Computed values

1. orthorhombic AsBInP in #25, neutral point defect In_P, 32 atoms per supercell: r2SCAN maximum atomic displacement in the host lattice 0.347 Å
2. Ca3Mg7In4 in P-1, neutral H interstitial, 28-atom cell: r2SCAN maximum atomic displacement in the host lattice 0.129 Å
3. monoclinic AlGaIn2P4 in #7, neutral point defect V_Al, 32 atoms per supercell: r2SCAN maximum atomic displacement in the host lattice 2.283 Å
4. tetragonal AgAsNa2S4 in #82, neutral point defect As_i, 32 atoms per supercell: r2SCAN maximum atomic displacement in the host lattice 1.294 Å
5. tetragonal Ru3Si2Ta in #123, neutral point defect C_i, 24 atoms per supercell: r2SCAN maximum atomic displacement in the host lattice 0.182 Å
6. monoclinic AsFeO4 in #5, neutral point defect As_i, 24 atoms per supercell: PBEsol maximum atomic displacement in the host lattice 2.772 Å
7. trigonal CSiTaV in #164, neutral point defect Ta_i, 32 atoms per supercell: r2SCAN maximum atomic displacement in the host lattice 1.881 Å
8. hexagonal Co6IrPt in #187, neutral point defect N_i, 24 atoms per supercell: r2SCAN maximum atomic displacement in the host lattice 0.120 Å